Simulation summary

Q: What does r2SCAN ΔSCF give for a hydroxyl's O at an O vacancy holding two H (charge +2) in amorphous InGaO_x (In/Ga = 3/1) (remark: a learned potential made the glass; some sites include a lasting rearrangement of the glass)?
A: The 1σ of the O 1s CLS (N = 8 sites) is 0.45 eV.

Q: What does LAK ΔSCF on r2SCAN geometries give for a hydroxyl's O at interstitial H (charge +1) in amorphous indium gallium zinc oxide with an atomic ratio of In:Ga:Zn = 1:1:2 (remark: a learned potential made the glass; some sites include a lasting rearrangement of the glass)?
A: The 1σ of the O 1s CLS (N = 34 sites) is 0.41 eV.

Task: estimate the LAK ΔSCF on r2SCAN geometries result for the O atom (of those within 4 Å) whose 1s level changes most at an O vacancy (charge +2) in reduced-density amorphous InGaZnO4 (ρ = 5.24 g cm⁻³) (remark: not checked against measurements; a learned potential made the glass; some sites aren't minima in HSE06; most sites include a lasting rearrangement of the glass).
Answer: 1σ of the O 1s CLS (N = 35 sites) 0.55 eV

Q: What does r2SCAN ΔSCF give for a hydroxyl's O at interstitial H (charge +1) in amorphous Ga-Zn oxide (Ga:Zn = 2:1) (remark: a learned potential made the glass; some sites include a lasting rearrangement of the glass)?
A: The 1σ of the O 1s CLS (N = 32 sites) is 0.44 eV.